Simulation summary

## Ir5Sn6Bi [I4mm]
r2SCAN results
imaginary part of the dielectric constant due to interband transitions at 0.5 eV: 21
imaginary part of the dielectric constant due to interband transitions at 0.75 eV: 21
imaginary part of the dielectric constant due to interband transitions at 1 eV: 18
imaginary part of the dielectric constant due to interband transitions at 1.25 eV: 26
imaginary part of the dielectric constant due to interband transitions at 1.5 eV: 30
imaginary part of the dielectric constant due to interband transitions at 2 eV: 24